Simulation summary

An O atom (bonded to 2 In and 2 Zn; 3.21 Å from the defect) at an O vacancy (charge 0; the missing O was bonded to 1 In, 1 Ga and 1 Zn; nearest metals Ga at 1.6 Å, In at 1.8 Å, Zn at 1.9 Å, Zn at 3.1 Å and Zn at 3.1 Å) in amorphous InGaZnO4 of low density (5.53 g/cm³) was studied in LAK on r²SCAN geometries (remark: such values missed their lab check; a learned potential made the glass; includes a lasting rearrangement of the glass; the sign means little, as η is near 1), where its quadrupole coupling C_Q of ¹⁷O equals 1.62 MHz.